Calculated properties

When a neutral As-site vacancy (V_{As}) (site 1 of 6) in As3 Ga4 P1 (space group P3m1, #156) (48-atom cell, μ_i = μ_i(pure element)) is calculated with PET-OMat-S (machine-learned potential), the formation enthalpy is 2.8 eV.
We ran MS-B86bl on the (001) surface of Zr2Ti2C3 (space group C2/m) (15.8 Å film) (remark: doubtful: it includes the strain energy of another functional's geometry) and found that its surface energy is 2.1 J m⁻².
When Cr1 F5 Sr1 (space group C2/c, #15) is calculated with DD-RSH-CAM, the calculated largest energy gap near the Fermi level is 10.59 eV, the calculated energy gap between occupied and unoccupied states is 10.59 eV and the maximum spin magnetic moment on a single atom is 2.916 μB.
When Mn substituting for Ni in IrNi3Si4 (space group R3) (1 in 12) is calculated with PBEsol, the substitution energy E_sub is -0.6 eV.
When Ta substituting for Nb (Ta_{Nb}) (site 2 of 2) in C7 Nb2 Si3 Ti2 (space group Cm, #8) (1 out of 6) is calculated with r2SCAN, the N(E) within ~0.4 eV of E_F is 0.268 states/eV per atom.
When Ca1 Pt1 Ru1 Si2 (space group I-4m2, #119) is calculated with rev-vdW-DF2, the N(E) within ~0.4 eV of E_F is 0.352 states/eV per atom.
We ran r2SCAN on Ag3 Co2 Cu4 In1 (space group Amm2, #38) and found that its average volume per atom is 14 A^3/atom.
We ran PBEsol on La1 Mg5 Y2 (space group I4/mmm, #139) and found that its stiffness matrix element C33 is 58.17 GPa, its stiffness matrix element C44 is 39.68 GPa, its VRH Poisson's ratio is 0.249, its speed of sound (longitudinal, polycrystalline) is 4.617 km s⁻¹, its transverse wave speed c_T in a polycrystalline solid is 2.670 km s⁻¹ and its elastic-constant Debye temperature T_D is 296.9 K.
When Bi substituting for Sc (Bi_{Sc}) (site 2 of 2) in S2 Sc6 Se3 Si1 (space group C2/m, #12) (1 out of 18) is calculated with HSE06 (remark: doubtful: it includes the strain energy of another functional's geometry), the substitution energy E_sub is 4.4 eV.
When Al2 Na4 Sc2 Se3 Te5 (space group Cm, #8) is calculated with HSE06, the calculated bandgap energy is 0.8 eV.
We ran SCAN+rVV10 on a nanosheet of Ga1 Sb1 Te3 (space group P21/m, #11) (thickness 1 layer) and found that its electron affinity χ is 4.6 eV.
We ran r2SCAN on neutral antisite Co on the Nb sublattice (Co_{Nb}) in Co1 Nb1 Te2 (space group P3m1, #156) (36-atom cell, μ_i = μ_i(pure element)) (remark: doubtful: it includes the strain energy of another functional's geometry) and found that its formation enthalpy is 2.0 eV.